First-principles data

ordered H2Mg0.5Zn0.5O2 [C2/m]; PBE+D4; mixing energy relative to H2ZnO2 and H2MgO2 in the P-3m1 structure -9.848 meV atom⁻¹